We ran PBE0-D3(BJ) on r2SCAN+rVV10 geometries on the reaction Si-C + H2S → Si-SH + H-C of one molecule with one Si-C bond in Si42C10O64 model of amorphous silicon oxycarbide containing 9 at.% carbon and no hydrogen (at one 1.97 Å bond picked for a low product, with the attacked Si bonded to 3 O and 1 C, and the leaving C to 4 Si at angles of 100°, 110° and 111° to the bond) (remark: not checked against measurements; the glass is a bond-switching model) and found that its energy of the molecule beside the bond before it reacts (relative to the free gas and the empty glass) is -0.48 eV.
When the reaction Si-C + CH3OH → Si-OCH3 + H-C of one molecule with one Si-C bond in SiBCN glass (H atomic fraction 8%, model stoichiometry Si28B24N54C8H10) (at one 1.81 Å bond picked as typical, with the attacked Si bonded to 2 N and 2 C, and the leaving C to 2 B and 2 Si at angles of 81°, 104° and 132° to the bond) is calculated with r2SCAN+rVV10 (remark: not checked against measurements; the glass is a bond-switching model; this glass's gap and easiest reactions may be those of defects), the energy of the molecule beside the bond before it reacts (relative to the free gas and the empty glass) is -0.85 eV.
When the reaction Si-H + H2S → Si-SH + H2 of one molecule with one Si-H bond in amorphous Si:H at 10 at.% H concentration (cell composition H12Si108) (at one 1.49 Å bond picked for a low transition state, with the attacked Si bonded to 1 H and 3 Si, and the leaving H to 1 Si) is calculated with r2SCAN on r2SCAN+rVV10 geometries (remark: not checked against measurements; a learned potential made the glass; some cells of the glass have a lower form), the energy of the molecule beside the bond before it reacts (relative to the free gas and the empty glass) is -0.14 eV.
When the reaction Si-CH3 + CH3OH → Si-OCH3 + CH4 of one molecule with one Si-CH3 bond in organosilicate glass (SiCOH) with one methyl group to each Si (modelled as Si22C22O33H66) (at one 1.85 Å bond picked for a low transition state, with the attacked Si bonded to 2 O and 2 C, and the leaving C to 3 H and 1 Si at angles of 111°, 111° and 112° to the bond) is calculated with PBE0-D3(BJ) on r2SCAN+rVV10 geometries (remark: not checked against measurements; the glass is a bond-switching model), the energy of the molecule beside the bond before it reacts (relative to the free gas and the empty glass) is -0.31 eV.